Simulation summary

reaction of Si(NH₂)₂F-N(SiH₃)₂ (cluster model of silicon nitride) with HO₂⁻ in water that cleaves the Si-N bond of the cluster while leaving the O-O bond of HO₂⁻ intact, 3 additional explicit H₂O, etchant at 1 mol L⁻¹, associative reaction path by ωB97M-V/SMD//B3LYP-D4 (remark: this method missed its lab check) => electronic energy of the third intermediate (an adduct) with respect to the isolated reactants -124.2 kJ/mol, ΔE_el(TS4, H transfer) vs. separated reactants -90.3 kJ/mol, relative electronic energy of intermediate 4 (adduct, separated reactants = 0) -96.7 kJ/mol, electronic energy of the fifth transition state relative to the separated reactants (Si-N breaks and H transfer) -40.3 kJ/mol, electronic energy of the post-reactive complex measured from the reactants at infinite separation -101.5 kJ/mol
additional N atom in a-W₄N, mean of the model structures by r2SCAN on a learned potential's geometries (remark: exchange with the host's own atoms wasn't searched, and may be easier; a learned potential made the glass) => average hop length on the easiest percolating route 1.5 Å
bare Cu(111), C atom (bonded to 2 C, and to 3 Cu of the surface; one of 2 alike) of intact adsorbed 3-hexyne, coverage 0.67 per nm² by PBEsol ΔSCF on r2SCAN+rVV10 geometries (remark: its lab check passed, but had no case like this) => E_B(C 1s) (E_F = 0, calibrated to one experimental line) 283.93 eV
monoclinic ZrO₂ (P2₁/c, No. 14), N_O-Ti_Zr pair, charge 0, spin 1/2, on the O site with 3 Zr at a mean 2.09 Å, about C1 symmetry, nucleus: Ti with 6 O at 1.86 to 2.35 Å and 1 N at 1.96 Å, part of the defect, 1.96 Å from the atom with the most spin by HSE06 (remark: transition-metal guests' couplings missed their lab check; this charge is never the stable one; the orbital term is left out, and may be large) => ⁴⁷Ti anisotropic hyperfine coupling b (A∥ = a + 2b) -0.39 MHz